DFT results

manganese disilicide, (001)-oriented slab, approximately 15 Å thick by hybrid DFT (HSE06) => density of states within about 0.2 eV of the Fermi energy 0.210 states/eV per atom, spin polarization near E_F -34.86 %, largest atomic spin magnetic moment 2.803 μ_B
ordered W0.5Mo0.5C (Imm2, no. 44), (100) slab, 7.2 Å thick film by DFT-PBEsol (remark: doubtful) => density of states within about 0.2 eV of the Fermi energy 0.399 states/eV per atom
TiIr2Ga (I4/mmm, no. 139) by r²SCAN+SOC => density of states within about 0.2 eV of the Fermi energy 0.253 states/eV per atom, mean Fermi velocity ⟨v_F⟩ 7.279 10⁵ m/s
YScTe (P4/nmm, no. 129), (100) slab, 10.5 Å thick film by DFT (r2SCAN) => density of states within about 0.2 eV of the Fermi energy 0.823 states/eV per atom
Ti5Co7 (P-3m1, no. 164), (10-10) slab, 12.4 Å thick film by DFT-PBEsol => density of states within about 0.2 eV of the Fermi energy 1.362 states/eV per atom, spin polarization near E_F -6.05 %, largest atomic spin magnetic moment 0.724 μ_B
CaHg2 (P6/mmm), (11-20) surface, 7.3 Å film by DFT-PBEsol (remark: doubtful) => density of states within about 0.2 eV of the Fermi energy 0.837 states/eV per atom
Cu2Sb3 (R-3c, no. 167), (10-11) slab, 8.4 Å thick film by DFT-PBEsol => density of states within about 0.2 eV of the Fermi energy 0.493 states/eV per atom
iridium (P63/mmc, no. 194), (0001) slab, 11.1 Å thick film by DFT-PBEsol => density of states within about 0.2 eV of the Fermi energy 1.214 states/eV per atom
PdNi2B (Cmcm, no. 63), (001) slab, 6.6 Å thick film by EV93 => density of states within about 0.2 eV of the Fermi energy 0.677 states/eV per atom
Y5Ir4In (P4/mmm, no. 123), (110) slab, 7.1 Å thick film by rev-vdW-DF2 (remark: doubtful) => density of states within about 0.2 eV of the Fermi energy 0.550 states/eV per atom
LaPtAlSi2 (I4mm, no. 107), (100) slab, 6.5 Å thick film by HISS => density of states within about 0.2 eV of the Fermi energy 0.333 states/eV per atom
CdBiSb (P3m1), (11-20) surface, 12.8 Å film by MS-PBEl => density of states within about 0.2 eV of the Fermi energy 0.463 states/eV per atom